DFT results

Within r2SCAN meta-GGA, IrGe2 (Fm-3m) is found to have a modulus of rigidity (G) of 25 GPa and a Young modulus of 72 GPa. orthorhombic La$_2$PtCu (Pmc2$_1$) was studied in r2SCAN meta-GGA, where its modulus of rigidity (G) equals 16 GPa and its Young modulus equals 45 GPa.